At the r2SCAN on rescaled RPBE geometries level, F trapped at a vacancy in Co (P63/mmc) (ferromagnetic) (remark: not checked against measurements; this functional tends to overestimate metals' moments) shows a log10 of the vacancy-to-host-atom ratio at which half of the fluorine is trapped at 100 °C of -38.1, a log10 of the vacancy-to-host-atom ratio at which half of the fluorine is trapped at 400 °C of -21.6 and a log10 of the vacancy-to-host-atom ratio at which half of the fluorine is trapped at 800 °C of -13.9.
At the rev-vdW-DF2 level, the transition state for N diffusion into Al/Rh-terminated RhAl(110) (5.3 nitrogen adatoms per square nanometer (4 per cell), all left on the surface but the most weakly bound, which is between its best surface site and its best buried site no deeper than 2.15 Å) (remark: the highest saddle may be that of a move along the surface) shows a frozen-host vibration frequency of the nitrogen atom for the softer of its two modes transverse to the path of 532 1/cm and a larger of the two nitrogen normal-mode frequencies transverse to the reaction path with the host immobilized of 591 1/cm.
At the r2SCAN ΔSCF on r2SCAN+rVV10 geometries level, a C atom (in a molecule with no bond to the surface; bonded to 2 H, N and C) of intact adsorbed BuNH2 on OH/H-terminated Si(100)-(2×1) (one of each per dimer, all OH on the same side of the dimer row) (adsorbate coverage of 0.85 per nm²) (remark: not checked against measurements; the surface is metastable, as it has a lower form) shows a core-level C 1s binding-energy shift (relative to C bonded to 2 H, N and C in gaseous BuNH2) of -0.84 eV, an initial-state part of the C 1s shift (relative to C bonded to 2 H, N and C in gaseous BuNH2) of 0.44 eV and a final-state (screening) part of the C 1s shift (relative to C bonded to 2 H, N and C in gaseous BuNH2) of -1.28 eV.
According to LAK on r2SCAN geometries, SiGe (F-43m) with Mn on 6.25% of the Si sites (1.5×10²¹ cm⁻³) (ordered alloy, periodic array of neutral dopants, at the undoped r2SCAN lattice, no spin-orbit coupling) (remark: not checked against measurements; its carriers are neither clearly free nor bound) has an Ec(L) − E_CBM in the undoped host of 0.451 eV.
According to r2SCAN on r2SCAN+rVV10 geometries, a surface Rh atom (bonded to H and 9 Rh, and to S of the adsorbate; 0.1 Å above the adsorbate-free surface's top heavy atom) beside reacted MeSH (split into CH3S (on Rh) and H (on Rh)) on adsorbate-free Rh (111) facet (adsorbate coverage of 1.01 per nm²) (remark: other products may be lower) has an atoms-in-molecules (AIM) charge on Rh in the ground state of 0.06 e and a Bader charge of Rh with the core hole (hole charge included) of -0.06 e.
According to PBEsol, the band of the torsion of OH bonded to Hf (the higher in wavenumber of 2 such; one mode per cell) at the reacting site after the step O-Hf(C5H5)(NMe2)(OH)* + H2O → O-Hf(C5H5)(OH)2* + HNMe2 (earlier: HfCp(NMe2)3 binds at O-H and loses NMe2 as HNMe2, then H2O replaces the grafted group's NMe2 with OH, releasing HNMe2) on Q³ α-cristobalite SiO2(101) surface (4.9 SiOH nm⁻²) (in-plane cell area of 1.6 nm²) (remark: not checked against measurements; the product may have lower forms; less sure, as it couples to atoms that were held) has an IR intensity per cell with the field normal to the surface of 33 km/mol.
According to r²SCAN, a Mg dopant on a Hf site adjacent to an Y dopant on a Hf site in ordered Hf0.5Zr0.5O2 (Pc, #7) (polar orthorhombic phase, alternating Hf/Zr (001) layers, charge state -1) (remark: such values missed their lab check) has an initial-state O 1s core-level binding energy shift relative to the pristine crystal for an atom 3.9 Å from the defect center (higher value of 2 inequivalent site types at that distance) of -0.27 eV and an O 1s binding energy shift relative to defect-free bulk in the initial-state approximation (single atom 4.1 Å from the defect centre) of -0.26 eV.
According to RPBE//rev-vdW-DF2, the reaction CH3CH2OH* → CH2CH2OH* + H* on Ir(111) precovered with 1.9 (Cp) per nm² (1.61 nm² cell) (remark: the layer has a lower arrangement that the search missed) has a reverse Ea relative to isolated adsorbed products of 0.88 eV.